Computed values

At the r2SCAN on HSE06 geometries level, Sr on Ga's site in β-Ga2O3 (space group C2/m) (charge +1, spin 1, on the Ga site with 6 O at a mean 2.00 Å, about Cs symmetry, nucleus: Ga with 6 O at 1.92 to 2.07 Å, 3.24 Å from the atom with the most spin, mean of 2 alike) (remark: a lower, rearranged state exists; the isotropic part lacks core polarization; in a test radical the isotropic part was over 25% off the all-electron value) shows a Fermi contact term for ⁶⁹Ga of -17.7 MHz and an anisotropic part (A∥ − a_iso)/2 of the ⁶⁹Ga hyperfine interaction of 0.24 MHz.

According to r2SCAN+rVV10, InMe3 adsorbed on α-quartz SiO2(0001) with 9.7 F per nm² (intact molecule, surface coverage 0.70 nm^-2) (remark: not checked against measurements) has a binding energy to the surface (negative if bound) of -0.48 eV.

At the r2SCAN with HSE06 band edges level, Rh on Ga's site in luzonite Ga3AlAs4 (space group P-43m) (an ordered alloy) (remark: a charge may not be stable) shows a most positive stable charge state of 2 e and a minimum stable charge state of -2 e.

According to optB88-vdW//rev-vdW-DF2, the elementary step Ni(CO)₃* + * → Ni(CO)₂* + CO* on Al-terminated NiAl(100) (remark: the same calculation in rev-vdW-DF2 missed its lab check) has a transition-state energy relative to the adsorbed reactant of 0.02 eV.

According to TASK on r2SCAN geometries, Sn-doped GaSb (F-43m, 2.7×10²⁰ cm⁻³, 1.56% of Ga sites substituted) (periodic doping, neutral charge state, lattice vectors held at pristine r2SCAN+rVV10 values, SOC off) (remark: not checked against measurements; the sampled k-points may miss some valleys) has an E_F − E_CBM of 0.445 eV.

At the PBEsol with a finer k-mesh on r2SCAN+rVV10 geometries level, a wurtzite-structured Al₀.₆₇Sc₀.₃₃N(0001) thin film with ruthenium (0001) top and bottom electrodes shorted together (8 cation planes thick, ordered alloy with zigzag chains of the rarer cation, hcp Ru strained to fit the film, abrupt single-domain model, with 2/3 N added for each outermost cation at its top interface, at the top electrode) (remark: the same calculation in r2SCAN+rVV10 missed its lab check; includes any change in the interface's bonding) shows a change in electron barrier height on polarisation reversal (pointing away from the electrode minus towards it) of 0.23 eV.

At the r2SCAN+rVV10 with HSE06 band edges level, Sr on Hf's site in 1T-HfS2 (space group P-3m1) (with the pure elements as reservoirs) (remark: not checked against measurements) shows an E_form (E_F at midgap) of 2.86 eV and a favoured charge state with the Fermi energy at the middle of the band gap of -2 e.

At the rev-vdW-DF2 level, HCO on the Al/Cu-terminated η2-CuAl(001) surface, with a the longest and b the shortest cell axis shows a closest C(ads)–Al(surf) contact of 2.01 Å, a closest O(ads)–Al(surf) contact of 1.87 Å, a d(C–H) in the adsorbate of 1.11 Å and a d(C–O) in the adsorbate of 1.29 Å.

At the hybrid DFT (HSE06) level, Bi on Ge's site next to C on Ge's site in diamond-cubic Ge (space group Fd-3m) (at the measured lattice, charge 0, spin 1/2, about C3v symmetry, nucleus: Ge with 4 Ge at 2.43 to 2.45 Å, 6.61 Å from the atom with the most spin, mean of 3 alike) (remark: the isotropic part lacks core polarization) shows a ⁷³Ge isotropic HF parameter a of -6.39 MHz and a uniaxial part (A∥ − A_iso)/2 of the Ge-73 hyperfine tensor of -0.63 MHz.

According to r2SCAN+rVV10//rev-vdW-DF2, the reaction N2H4* → NH2NH* + H* on Rh(111) precovered with 1.3 (Cp) per nm² (1.57 nm² cell) (remark: the same calculation in rev-vdW-DF2 missed its lab check on clean surfaces' barriers; the slab's lower magnetic state isn't used) has a transition-state energy relative to the adsorbed reactant of 0.77 eV and a reverse barrier height, E_b,rev, from products at infinite separation on the surface of 1.32 eV.

At the DD-PBE0 on HSE06 geometries level, Zr on La's site next to interstitial H in hexagonal La2O3 (space group P-3m1) (charge +1, spin 1/2, about C1 symmetry, nucleus: La with 7 O at 2.34 to 2.84 Å, 4.78 Å from the atom with the most spin) (remark: hardly checked against measurements for such a metal; this charge is never the stable one; the isotropic part lacks core polarization) shows an isotropic hyperfine constant a_iso of ¹³⁹La of 43.2 MHz and an anisotropic HF constant b of ¹³⁹La (defined by A∥ = a + 2b) of -0.76 MHz.

According to optB88-vdW//rev-vdW-DF2, the reaction Ru(tmm)(CO)3* → Ru(tmm)(CO)2* + CO* on Ru(10-15) precovered with 8.9 O per nm² (1.69 nm² cell, tmm: trimethylenemethane) (remark: the same calculation in rev-vdW-DF2 missed its lab check on clean surfaces' barriers; the layer has a lower arrangement that the search missed; the barrier may be far too high, as the path may not begin at the reactant's lowest pose; the layer rearranges into a higher form than its reference, and a lower one may exist; the search may have missed a lower arrangement of the layer) has a TS energy vs. gas-phase reactant of -2.29 eV.

According to hybrid DFT (HSE06), La on Hf's site next to interstitial Li in monoclinic HfO2 (space group P21/c) (charge +1, spin 1/2, about C1 symmetry, nucleus: O with 3 Hf at 2.03 to 2.13 Å, 2.74 Å from the atom with the most spin) has a smallest-magnitude principal value of the ¹⁷O hyperfine tensor of -0.10 MHz, a ¹⁷O HFC principal value A_ii (second largest in magnitude) of -0.25 MHz, a largest-magnitude principal value of the ¹⁷O hyperfine tensor of -12.4 MHz and a core-polarization contribution to the ¹⁷O isotropic hyperfine coupling constant of 3.22 MHz.

At the hybrid DFT (HSE06) level, a native Si interstitial in 3C-SiC (3C polytype, charge +2, spin 1, about C3v symmetry, nucleus: Si with 4 C at 1.83 Å and 6 Si at 2.38 to 2.40 Å, part of the defect and with the most spin) (remark: the ground state is unsure; the cell is far too small for this state) shows a Voronoi spin population of the atom of 0.059 electrons, a s-projected spin magnetization within the atom's PAW sphere of 0.001 electrons, an atomic p spin population ρ_p (PAW sphere) of 0.012 electrons and a d-projected spin magnetization within the atom's PAW sphere of 0.013 electrons.

According to optB88-vdW//rev-vdW-DF2, the reaction SiH2I2* → SiH2I* + I* on Si-terminated Mo3Si(110) precovered with 3.0 CO per nm² (1.35 nm² cell) (remark: the same calculation in rev-vdW-DF2 missed its lab check on clean surfaces' barriers; an adsorbed state may be short-lived) has a reverse barrier height, E_b,rev, from products at infinite separation on the surface of 0.67 eV.

At the r2SCAN+rVV10 on rescaled rev-vdW-DF2 geometries level, a layer of atomic F on the Ni-terminated δ-Ni2Si(100) surface (axes b < a < c, 9.6 F atoms/nm²) (remark: the same calculation in rev-vdW-DF2 missed its lab check on pure metals; the clean slab may be magnetic; the layer reconstructs the surface, and other reconstructions may be lower; metastable, as a structure with another adatom moved lies lower) shows an average adsorption energy per F atom relative to HF(g) − ½ H₂(g), negative if exothermic of -0.75 eV.

According to HSE06 on r2SCAN geometries, an O atom (bonded to 2 In and 1 Ga; 3.10 Å from the defect) at an O vacancy holding one H (charge -1; as H on metal; the missing O was bonded to 2 In and 1 Ga; nearest metals Ga at 1.5 Å, In at 1.8 Å, In at 2.3 Å, Ga at 3.0 Å and Ga at 3.3 Å) in non-crystalline In-Ga oxide of metal composition In:Ga = 1:1 (remark: such values missed their lab check; a learned potential made the glass; it may ionize in a larger cell; metals trap two of the electrons, and in HSE06 such forms are almost never as stable as charge +1) has an oxygen-17 quadrupolar coupling C_Q of 5.80 MHz.

According to LC-ωPBE, V_O defect in the interface region of SiO₂ on Si(110) (5.0 Å into the amorphous SiO2 from interface 1, total charge 0, reaction: Si-Si + a free H atom → Si• + H-Si, or a bridge of H) (remark: one path at one site in one model; not checked against measurements) has an E_a,fwd of 1.50 eV, a reverse energy barrier of 3.11 eV and a reaction energy, ΔE of -1.61 eV.

According to hybrid DFT (HSE06), a pair made of Hf-site Ta and Hf-site La in ZrHfO₄ (space group #7) (polar orthorhombic phase, Hf and Zr in alternate (001) planes, charge +1, spin 1/2, about C1 symmetry, nucleus: Ta with 7 O at 1.87 to 2.27 Å, part of the defect, 3.75 Å from the atom with the most spin) (remark: transition-metal guests' couplings missed their lab check; a lower, rearranged state exists; the PAW potential made test molecules' isotropic parts too large; the isotropic part lacks core polarization; in a test radical the isotropic part was over 25% off the all-electron value) has an isotropic hyperfine coupling constant of ¹⁸¹Ta of -0.42 MHz.

At the DFT (r2SCAN) level, an O atom (bonded to 1 In and 3 Zn; 2.88 Å from the defect) at interstitial H (charge -1; as H on metal; nearest metals Zn at 1.6 Å, In at 1.9 Å, Zn at 2.7 Å, Zn at 3.0 Å and Zn at 3.1 Å) in non-crystalline In-Zn oxide of metal composition In:Zn = 1:3 (remark: such values missed their lab check; a learned potential made the glass; usually not the lowest form at this charge) shows an oxygen-17 quadrupolar coupling C_Q of 2.18 MHz and an electric field gradient asymmetry parameter of 0.53.

At the DFT (r2SCAN) level, NaCl (space group #225) (pure shear stress on the (001) plane in the [110] direction) shows a strain normal to the shear plane at 1.4% shear strain of 0.0 %, a strain normal to the shear plane at 3.5% shear strain of 0.0 %, a strain normal to the shear plane at 7% shear strain of 0.1 %, a strain normal to the shear plane at 10.5% shear strain of 0.1 %, a strain normal to the shear plane at 14% shear strain of 0.3 % and a strain normal to the shear plane at 17.5% shear strain of 0.4 %.

At the LAK on r2SCAN geometries level, an O atom (bonded to 4 Zn at 1.88 to 2.01 Å) in amorphous In-Zn oxide (In:Zn = 1:5) (defect-free, quenched sample 4) (remark: such values missed their lab check; a learned potential made the glass) shows an oxygen-17 quadrupolar coupling C_Q of 1.12 MHz.

According to r2SCAN+rVV10, the ligand transfer F* + AlCl(CH3)2 → CH3* + AlFCl(CH3), which hands CH3 to a top La atom (originally bonded to 9 F; already with 2 CH3 in place of as many F) on LaF₃(0001) slab (1.33 nm² surface cell) (remark: not checked against measurements; the ligand ends on another atom) has an energy change of reaction, separated reactants to products after desorption of 1.02 eV and a desorption energy of the volatile product of 2.01 eV.

According to optB88-vdW//rev-vdW-DF2, the reaction Al(Cp)* → Al* + (Cp)* on Al/Cu-terminated θ-CuAl2(101) (remark: this method puts whole depositions too far uphill) has a reaction energy with each species adsorbed separately of 0.15 eV.

According to PBEsol ΔSCF on r2SCAN+rVV10 geometries, a surface Mo atom (bonded to H and 10 Mo, and to B of the adsorbate; 0.1 Å above the adsorbate-free surface's top heavy atom; one of 2 alike) beside the adsorbed product of the step B2H6 → H* + B2H5* (B2H6 dissociates at its B-H bond) on adsorbate-free Mo(110) (adsorbate coverage of 0.89 per nm²) (remark: its lab check passed, but had no case like this; the product may have lower forms) has a Mo 3d5/2 binding energy (referenced to the Fermi level, calibrated to one measured line) of 227.73 eV and a XPS chemical shift of Mo 3d5/2 from the substrate component of -0.17 eV.

According to DFT (r2SCAN), an O atom (bonded to 2 Ga and 1 Zn; 2.82 Å from the defect) at an O vacancy holding one H (charge +1; as H on metal; the missing O was bonded to 3 Ga; nearest metals Ga at 1.8 Å, Ga at 1.9 Å, Ga at 2.9 Å, Ga at 3.5 Å and Zn at 3.5 Å) in amorphous Ga-Zn oxide (Ga:Zn = 2:1) (remark: not checked against measurements; a learned potential made the glass; without the cell's charged background, about 0.2 eV higher per unit of positive charge; with the core hole its sign may differ) has an O 1s binding energy shift in the initial-state approximation, relative to the O mean in the pristine film of -0.19 eV and an initial-state O 1s core-level binding energy shift relative to the same atom in the defect-free structure of 0.10 eV.

According to r2SCAN with a full core hole, an O atom (neighbours Ga at 1.87 Å (which has 4 O), In at 2.11 Å (5 O), In at 2.19 Å (6 O); 2.53 Å from the defect) at an O vacancy (charge +2; the missing O was bonded to 3 Ga; nearest metals Ga at 1.9 Å, Ga at 2.2 Å, Ga at 2.6 Å, In at 2.8 Å and Ga at 3.1 Å) in non-crystalline In-Ga oxide of metal composition In:Ga = 1:2 (smeared by 1 eV, energy axis anchored to the peak position measured for ZnO) (remark: such values missed their lab check; a learned potential made the glass; includes a lasting rearrangement of the glass) has a leading-edge position of the O K-edge XAS at σ_abs = 0.25 Mb of 531.96 eV, an E_centroid (O K-edge XAS, 528–548 eV) of 538.05 eV, a location of the 1st of 3 maxima in the O K-edge absorption cross-section of 533.1 eV, an O K-edge photoabsorption peak location (no. 2 of 3) of 536.3 eV and an oxygen K-edge NEXAFS peak position (3rd peak out of 3) of 544.7 eV.

According to optB88-vdW//rev-vdW-DF2, the reaction Ir(C2H4)2(acac)* → Ir(C2H4)(acac)* + C2H4* on Ir(111) precovered with 5.0 C2H5 per nm² (1.61 nm² cell, acac: acetylacetonate) (remark: the same calculation in rev-vdW-DF2 missed its lab check on clean surfaces' barriers; any barrier to entering the layer is left out; DFT didn't follow the whole path) has a TS energy vs. gas-phase reactant of 1.00 eV.

According to transition-state theory on RPBE with r2SCAN+rVV10's prefactor, a single Cu adatom at an A step (with a square microfacet) of Au(111) (remark: the same calculation in r2SCAN+rVV10 missed its lab check on barriers) has a step-down hop rate per path at 25 °C of 1.1e+07 s⁻¹, a step-down hop rate per path at 100 °C of 1.3e+08 s⁻¹, a step-down hop rate per path at 250 °C of 2.2e+09 s⁻¹ and a step-down hop rate per path at 400 °C of 1.1e+10 s⁻¹.

At the r2SCAN+rVV10 level, the etch step SOCl2(g) → 2 Cl (each on 1 In) + SO (on 1 In and 1 P) (SOCl2 breaking its S-Cl bond) on adsorbate-free InP(110) (1.47 nm² surface cell) (remark: not checked against measurements; a lower path may exist) shows an activation energy from the adsorbed state of 0.08 eV, an energy of the transition state relative to the isolated reactants of -0.52 eV, a reverse activation barrier, E_a,rev of 1.85 eV and a maximum energy climb along the reaction path, from any state to a later one of 0.08 eV.

According to DFT (r2SCAN), Sn substitution for Si at the (113) TB of C54 TiSi₂ (solute coverage of one atom per 0.72 nm², a < b < c setting) (remark: not checked against measurements) has an impurity segregation energy at the most favourable site with respect to a substitutional lattice site in bulk TiSi₂ (negative = exothermic) of -1.06 eV.

At the r2SCAN+rVV10 level, Se-site N in Ge₄SeS₃ (space group #2) (alloy with ordered site occupancies) shows a nearest-neighbour N–Ge distance, charge state 0 of 1.89 Å, a N dopant offset from the lattice site at q = 0 of 0.58 Å, a nearest-neighbour N–Ge distance, charge state -1 of 1.92 Å and a N dopant offset from the lattice site at q = -1 of 0.51 Å.